{"formula": "YScNiRu", "sg": "P4mm, tetragonal", "xc": "DFT (r2SCAN)", "plasma frequency ω_p [eV]": 3.69, "rms Fermi velocity ⟨v_F²⟩^(1/2) [×10⁵ m/s]": 5.10, "resistivity–mean free path product (ρλ) [×10⁻¹⁶ Ω m²]": 19.5, "minimum plasma frequency [eV]": 3.14, "maximum plasma frequency [eV]": 4.60, "ρλ product along the best axis [×10⁻¹⁶ Ω m²]": 13.8}